Computed values

Si substituting for Ti at the coincidence interface of C54 TiSi2(001) with bcc Ta(110), one antisite atom per 1.18 nm², matched at 6:15 surface cells, rotated by 10.7°, Ta strained by 1.6% and 0.2%, with a the shortest axis and c the longest; RPBE (remark: not checked against measurements; an idealized interface, with no sites tried inside the Ta); segregation energy from a substitutional site in bulk TiSi2 (negative if bound) (most stable site) -2.99 eV
stack of pseudomorphic Si0.5Ge0.5 on Si(001), the stack's interface 1; HSE (remark: not checked against measurements); conduction band offset (CBM of Si less that of Si0.5Ge0.5) -0.12 eV
nitrided SiO2 on the polar faces of 4H-SiC, O atom (bonded to 3 Si at 1.82 to 1.86 Å; 4.2 Å from the defect's centre; 1.0 Å into the amorphous SiO2 from the interface at the Si face (0001) of 4H-SiC) at an O vacancy (charge +2; 3.0 Å into the amorphous SiO2 from the interface at the Si face (0001) of 4H-SiC) in a stack; PBEsol ΔSCF on HSE06 geometries (remark: atoms' shifts narrowly missed their lab check; one small model of the interface; not converged with the cell's size); core-level O 1s binding-energy shift (relative to the mean line inside the amorphous SiO2 without the defect) 1.80 eV; initial-state part of the O 1s shift (relative to the mean line inside the amorphous SiO2 without the defect) 3.02 eV
indium gallium zinc oxide (ZnInGaO₄) in R3m, Ti-for-Ga substitution (Ti(Ga)), ordered approximant, 1e20 defects/cc, each with charge +1, excl. free-carrier scattering, directional avg.; HSE06 (partly with r²SCAN force constants) + T-matrix and Boltzmann transport (remark: the same calculation in r2SCAN missed its lab check on dopants that give free carriers; the defect's scattering is probably a little low; the real, disordered material conducts heat much less well); lattice thermal conductivity at 200 K 42.7 W/(m K); lattice thermal conductivity at 400 K 17.4 W/(m K); lattice thermal conductivity at 600 K 10.9 W/(m K)
H₂ adsorbed on Ru(0001) with an I precoverage of 5.9 nm⁻², periodic surface cell of 1.02 square nanometres; optB88-vdW//rev-vdW-DF2 (remark: the same calculation in rev-vdW-DF2 missed its lab check on clean surfaces; it may split as it lands); change in adsorption energy from the clean surface (positive if weaker) 0.02 eV
a-SiBCN (8 at.% H, Si₂₈B₂₄N₅₄C₈H₁₀ supercell), one He atom; transition-state theory on PBE0-D3(BJ) on r²SCAN+rVV10 geometries (remark: not checked against measurements; the glass is a bond-switching model; uncertain by an order of magnitude or more; a real film may be far more permeable); log10 of the permeability in mol/(m s Pa) (dilute gas, 25 °C, median over 5 cells) -17.4; log10 of the permeability in mol/(m s Pa) (dilute gas, 200 °C, median over 5 cells) -15.8; log10 of the permeability in mol/(m s Pa) (dilute gas, 400 °C, median over 5 cells) -15.0
oxygen vacancy near the interface of silicon (001) with HfO₂, 6.5 Å into the amorphous HfO₂ film, measured from interface 1 (top (001) surface of Si in contact with HfO₂), site with 3-fold coordination to Hf; HSE (remark: one site in one model; shallow levels aren't counted; a lower structure may be missing); stable charge with the Fermi level at the VBM of Si 2 e; stable charge with the Fermi level at the CBM of Si 1 e
clean (100) surface of tungsten, one impact of a neutral 15 eV He atom, incident at 90° to the surface plane, undeflected path 1.27 and 1.01 Å from W atoms at the top and 1.5 Å below it, respectively, target temperature 0 K, depth increasing inward from the highest host atom; r²SCAN molecular dynamics (remark: one trajectory, not a mean); kinetic energy of the slab (at 17.3 fs) 0.37 eV; kinetic energy of the slab (at 23.8 fs) 1.10 eV; kinetic energy of the slab (at 29.1 fs) 1.05 eV; kinetic energy of the slab (at 31.6 fs) 0.99 eV; kinetic energy of the slab (at 36.7 fs) 0.84 eV; kinetic energy of the slab (at 81.7 fs) 0.35 eV
short-circuited VN(001)/wurtzite AlN(0001)/VN(001) capacitor, single-domain film of 8 cation layers, sharp interfaces, rocksalt VN electrodes strained to the film lattice; spin-polarized r²SCAN+rVV10 on geometries relaxed without spin (remark: the same calculation in r2SCAN+rVV10 missed its lab check; the electrode is strained by up to 7.3%; an electrode reconstructed; sensitive to spin; includes any change in the interface's bonding); change in the electron barrier on polarization switching (pointing away from the electrode minus toward it) 0.05 eV
MgCp2 adsorbed on β-Si3N4(0001) with 6.0 NH2 and 6.0 NH per nm², coverage 0.67 per nm², intact; r²SCAN+rVV10 (remark: partly dissociated, with a bond stretched by over 18%); net Bader charge on the adsorbate 0.01 e; vacuum level shift on adsorption 0.94 eV
surface reaction CH₃NC(CH₃)NCH* + O* ⟶ CH₃NC(CH₃)NC* + OH* on the Rh(111) slab; rev-vdW-DF2 (remark: this method missed its lab check); activation barrier from the separately adsorbed reactants 1.53 eV
SiH₂OC(CH₃)(CHC(CH₃)(O)) on CoSi₂(111) terminated by silicon; RPBE//rev-vdW-DF2 (remark: the same calculation in rev-vdW-DF2 missed its lab check); formation energy (against CH4(g), H2O(g), SiH4(g) and H2(g)) 5.97 eV
amorphous SiO₂ bearing 4.1 OH groups per square nanometer, C atom (in CF2; bonded to 2 F, and to O and Si of the surface) of reacted CF2 (inserted into a surface Si-O bond), surface concentration Γ = 0.69 nm⁻²; PBEsol ΔSCF on r²SCAN+rVV10 geometries (remark: its lab check passed, but had no case like this; one small patch, and a learned potential made the glass; the surface is metastable, as it has a lower form; other products may be lower); core-level C 1s binding energy (from the vacuum level of the adsorbate-free surface, calibrated to one measured line) 296.00 eV
AlMe3 adsorbed on bare hexagonal La2O3(0001), associative (non-dissociative) adsorption at 0.83 nm⁻²; r²SCAN+rVV10 (remark: not checked against measurements; counts from the monomer, though the vapour can be largely dimers); adsorption energy (negative if bound) -2.55 eV
one CH₄ molecule on free-standing nanoporous graphene (one C6 ring removed, 6 pore-edge C atoms replaced by O); transition-state theory on HSE06-D3(BJ) on r²SCAN+rVV10 geometries (remark: not checked against measurements; rough, by a factor of ten or more; no tunnelling); log10 of the rate of crossing the barrier through the sheet in s⁻¹ (per opening, from the gas at 1 bar, 25 °C) -8.3; log10 of the rate of crossing the barrier through the sheet in s⁻¹ (per opening, from the gas at 1 bar, 400 °C) -0.1
antipolar orthorhombic (Pbca) ZrO2 with Ca on 3.12% of the cation sites and compensating vacancies on 1.56% of the O sites, clamped to the polar phase's (111) plane at +2% biaxial strain, in its own lowest orientation, one quasi-random Zr31CaO63 cell; r²SCAN+rVV10; mean Bader charge of Ca 1.59 e; mean Bader charge of Zr 2.69 e; mean Bader charge of O -1.35 e
Ir in Fm-3m, free-standing 1.09 nm thick (110) film, 8 atomic layers, 300 K, current along [001]; r²SCAN (remark: not checked against measurements; a lower magnetic state may have been missed; magnetic here, unlike the bulk, perhaps spuriously; functionals differ widely on its moments); ballistic conductance per width (Fermi level shifted by -0.2 eV) 17.2 G₀/nm; ballistic conductance per width (Fermi level shifted by -0.1 eV) 16.8 G₀/nm; ballistic conductance per width (Fermi level shifted by +0.1 eV) 19.4 G₀/nm; ballistic conductance per width (Fermi level shifted by +0.2 eV) 19.6 G₀/nm
adsorbate-free monoclinic HfO₂(1̄11), one impact of a neutral 25 eV H atom, incident along the normal, aimed at a point 0.1 Å from the highest Hf atom, on a line that passes 1.69 Å from O at the top and 0.10 Å from Hf 0.9 Å below the top, slab at 0 K, depths below the host's highest atom, negative above it; r²SCAN molecular dynamics (remark: one trajectory, not a mean); gain in potential energy (at 0.1 fs) -0.03 eV; gain in potential energy (at 1 fs) -0.08 eV; gain in potential energy (at 1.9 fs) -0.19 eV; gain in potential energy (at 2.9 fs) 0.10 eV; gain in potential energy (at 3.8 fs) 6.00 eV; gain in potential energy (at 4.7 fs) 24.40 eV
the gas-phase dissociative electron attachment e⁻ + NbF2 → NbF⁻ + F; CCSD(T)//ωB97X-D3(BJ) (remark: not checked against measurements; a ground state's spin is unsure); thermochemical threshold energy at 0 K 5.67 eV
one molybdenum atom on free-standing monolayer 1H-MoS₂ with oxygen in place of one sulfur of the upper face; RPBE on r²SCAN+rVV10 geometries (remark: not checked against measurements; a trap on the path costs more to leave; from below, a trap on the path costs more to leave; assumes that the spin changes freely); barrier to pass through the sheet from where it lands (from above) 2.34 eV; barrier to pass through the sheet from where it lands (from below) 2.43 eV
gas-phase reaction RhCp(cod) → RhCp + cod, cod: 1,5-cyclooctadiene; ωB97M-V//PBE0-D3(BJ) (remark: not checked against measurements; unsure, as CCSD(T) disagrees); bond dissociation enthalpy at 298 K 332.6 kJ/mol; Gibbs energy of reaction at 298 K and 1 bar 272 kJ/mol; Gibbs energy of reaction at 500 K and 1 bar 230 kJ/mol; Gibbs energy of reaction at 700 K and 1 bar 189 kJ/mol
gas-phase reaction CoF2 + H2 → CoHF + HF; ωB97M-V//PBE0-D3(BJ) (remark: not checked against measurements); reaction enthalpy at 298 K 98.0 kJ/mol; Gibbs energy of reaction at 298 K and 1 bar 90 kJ/mol; Gibbs energy of reaction at 500 K and 1 bar 85 kJ/mol; Gibbs energy of reaction at 700 K and 1 bar 81 kJ/mol
Ta(CH3O)(NH) adsorbed on N-terminated ε-TaN(10-11); rev-vdW-DF2; shortest bond from adsorbate Ta to surface N 2.08 Å; shortest bond from adsorbate Ta to surface Ta 2.79 Å; shortest bond from adsorbate N to surface Ta 2.16 Å; C-H bond length within the adsorbate 1.10 Å; Ta-O bond length within the adsorbate 1.89 Å; C-O bond length within the adsorbate 1.41 Å
CH3CH(CH3)CH(CH3)CH3 adsorbed on Al-terminated RuAl(100); r²SCAN+rVV10//rev-vdW-DF2 (remark: the same calculation in rev-vdW-DF2 missed its lab check); adsorption energy (negative if bound) -0.51 eV; formation energy (against CH4(g) and H2(g)) 3.08 eV
gas-phase reaction e + MgF(NH₂) → Mg(NH₂) + F⁺ + 2e; r²SCAN-D4//ωB97X-D3(BJ) (remark: not checked against measurements); thermochemical threshold energy at 0 K 23.48 eV
theta-Al2O3 in C2/m, vacancy of Al next to a vacancy of O, charge 0, spin 1/2, on the Al site with 4 O at a mean 1.77 Å and the O site with 3 Al at a mean 1.83 Å, about Cs symmetry, nucleus: Al with 4 O at 1.73 to 1.80 Å, 3.37 Å from the atom with the most spin, mean of 2 alike; r²SCAN on HSE06 geometries (remark: the isotropic part lacks core polarization); isotropic ²⁷Al hyperfine coupling a -1.10 MHz; axial ²⁷Al hyperfine coupling b (A∥ = a + 2b) 0.46 MHz
the gas-phase dissociative ionization e⁻ + CH2FCF3 → CF3⁺ + CH2F + 2 e⁻, parent molecule: 1,1,1,2-tetrafluoroethane; PBE0-D3(BJ)//ωB97X-D3(BJ); thermochemical threshold energy at 0 K 13.04 eV
solid Ga(py)I3, molecular solid, P1̄, 2 f.u. per primitive cell; rev-vdW-DF2 (remark: this method missed its lab check on differences between like compounds; melting and decomposition are ignored; this method overstates metal-organics' vapor pressures, on average over tenfold; a very soft mode may overstate the entropy and pressure; this functional's sublimation energies depend on the pseudopotentials); log10 of the vapor pressure in Pa (25 °C) -4.5; log10 of the vapor pressure in Pa (125 °C) 0.6; log10 of the vapor pressure in Pa (175 °C) 2.3; log10 of the vapor pressure in Pa (225 °C) 3.6; sublimation temperature at a vapor pressure of 1 Torr 444 K
aqueous cleavage of the In-O bond of In(OH)2(H2O)-OGa(OH)2(H2O) (a cluster model of an oxide of In, Ga, Zn or Sn, such as IGZO or ITO) by H2O2 (keeping its O-O bond), 3 extra explicit H2O, [etchant] = 1 M, incoming ligand coordinates to the metal first; ωB97M-V/SMD//B3LYP-D4 (remark: this method missed its lab check; includes the metal's uptake of water; the metal may hold too few waters; forms with a further bridge, which can be much lower, were left out); electronic energy of the product complex relative to the separated reactants -82.4 kJ/mol
H-saturated Si₀.₅Ge₀.₅(100)-(2×1) with one H per dimerized surface atom, band of the Ge-H stretch of GeH bonded to three Si (mixed with the Ge-H stretch of GeH bonded to Ge and two Si; one mode per cell), slab model with a cell area of 1.2 nm²; rev-vdW-DF2 (remark: one random arrangement of the alloy); harmonic wavenumber 1980 cm-1
molybdenum (Mo) in Im3̄m, [1̄11] step on the (211) surface, vicinal (312), 6.6 Å terraces, step height 1 ML, no reconstruction, Mo site with CN = 8 for r_cut = 3.25 Å; GGA-PBEsol; outward displacement from the bulk site (normal to the vicinal surface) -0.19 Å; mean change in its bond lengths from the bulk -2.9 %; centre of its occupied d states (relative to the Fermi level) -2.18 eV
aqueous conversion of [Mn(NH3)(H2O)6]²⁺ (pentagonal bipyramidal, sextet) to [Mn(NH3)(H2O)4]²⁺ (trigonal bipyramidal, sextet), H₂O(l) used to balance the equation; PBE0-D3(BJ)/SMD//B3LYP-D4 with no outer waters (remark: not checked against measurements); standard Gibbs energy change at 25 °C -15.4 kJ/mol